Calculated properties

[r2SCAN+rVV10] Be and Ge co-doped wurtzite GaN (12.5% and 12.5% of cation sites, respectively), σ = 0, single SQS configuration, Ga36Be6Ge6N48: mean Z*_⊥(Ga), perpendicular to c = 2.63 e, average cc component of the Born effective charge tensor of Ga = 2.76 e, mean Z*_⊥(Ge), perpendicular to c = 3.09 e, average cc component of the Born effective charge tensor of Ge = 3.28 e, mean Z*_⊥(Be), perpendicular to c = 1.85 e, average cc component of the Born effective charge tensor of Be = 1.93 e